PET-OMat-S (machine-learned potential) predicts that yttrium orthoaluminate (YAlO3) (Imma) (pressure: 2 GPa) has a H − H(R-3c) of -1.75 meV atom⁻¹. rigid-ion Morse (force field) gives scandium oxide (Sc2O3) (C2/m) (pressure: 4 GPa) a H − H(R-3c) of 95.51 meV atom⁻¹.